{"formula": "C26H24Cl2CoN4O8", "sg": "P-1", "xc": "r2SCAN+rVV10", "electron effective mass mn* (density of states) [m_0]": 6.8, "NC (300 K) [cm⁻³]": 4.4e+20, "energy separation to the next conduction band of the same spin [eV]": 0.00, "energy separation to the opposite-spin conduction band minimum [eV]": 0.01, "hole density-of-states effective mass [m_0]": 11, "NV (300 K) [cm⁻³]": 9.7e+20}